When Cu2HgSnS3Se in Cm is calculated with DFT (r2SCAN), the formation energy per atom is -0.37 eV atom⁻¹. When Cd3Se2Te in P3m1 is calculated with DFT (LDA), the volume per atom is 28.7 A^3/atom. We ran OFR2 on Al4Cu2Fe in R3m and found that its density of states within about 0.4 eV of the Fermi energy is 0.406 states/eV per atom. When Ge2Nb2Si4W in C2/m is calculated with DFT (r2SCAN), the lattice constant a is 12.82 Å, the lattice parameter b is 3.290 Å, the c is 8.147 Å, the density ρ is 7.844 g cm⁻³, the avg. NN distance rNN is 2.654 Å and the conventional unit cell angle β is 129.4 °.